| formula | symmetry | system | functional | remark | transition level (4+/2+) above Ev [eV] | transition level (4+/2+) below Ec [eV] | transition level (2+/0) above Ev [eV] | transition level (2+/0) below Ec [eV] | transition level (0/2-) above Ev [eV] | transition level (0/2-) below Ec [eV] |
|---|---|---|---|---|---|---|---|---|---|---|
| WO3 | P21/c | Sr on W's site | HSE06 | the host's gap is unsure | 0.99 | 2.17 | 1.42 | 1.74 | 1.69 | 1.47 |